## ZrBrCl, neutral Br-on-Cl antisite defect in a sheet, simulation box of 36 atoms
GGA-PBEsol results
remark: doubtful
ionization potential: 4.0 eV

## Ba₄BiI₅ (Immm, #71), neutral I vacancy defect (6-fold site), simulation box of 30 atoms
DD-RSH-CAM results
remark: doubtful
computed widest gap near the Fermi level: 1.174 eV

## Zr₂Si (dizirconium silicide) (I4/mcm, #140), Na on the Si site, dopant: Na, 25%
HSE results
density of states within about 0.4 eV of the Fermi level: 0.441 states/eV per atom

## In₄AlP₄Sb (112̄0) (Cm, #8), 4.2 Å thick film
GGA-PBEsol results
electron affinity: 3.7 eV

## CuTa₂O₆ (copper(II) tantalate) (P1̄, #2), (100) facet, 7.3 Å thick film
r²SCAN results
remark: not the ground state
ionization potential: 6.3 eV

## CaYIr (110) (F4̄3m, #216), 7.1 Å thick film
HSE results
ionization potential: 3.1 eV

## Ni5Ru3 (Amm2)
r²SCAN results
mean distance from Ni to its 12 nearest neighbours: 2.545 Å

## Ta4MoSi3C8 (P3m1), Ge substituting for C (site 4 of 8), 1 in 24
r²SCAN+D3(BJ) results
substitution energy: 0.5 eV

## ScSbTe₃ (Pnma, #62)
GGA-PBEsol results
transverse speed of sound in a polycrystal: 1.554 km/s
elastic Debye temperature: 164.5 K

## Al₃PAs₂ (Imm2, #44)
GW (G0W0@PBE) results
computed band gap: 2.0 eV

## Ti₆VSb₂ (P6̄2m, #189)
HSE12 results
density of states within about 0.4 eV of the Fermi level: 0.596 states/eV per atom

## PdNi₃ (C2/m, #12)
MEAM (force field) results
bulk modulus: 187 GPa

## RaAs2O6 (P-31m), (10-11) surface, 10.4 Å film
HISS results
electron affinity: 2.7 eV

## Sn₅Ge₇ (P3, #143), In on the Ge site (next to 4 Sn), 1/21 substitution
HSE results
substitution energy: 0.7 eV

## UBiTe (101) (P4/nmm, #129), 7.8 Å thick film
GGA-PBEsol results
work function: 4.3 eV

## Cd5Zn2Se3Te4 (P1), neutral Zn-on-Te antisite (site 3 of 4), 28-atom cell
evGW@r²SCAN results
computed widest gap near the Fermi level: 0.996 eV
computed gap between filled and empty levels: 0.996 eV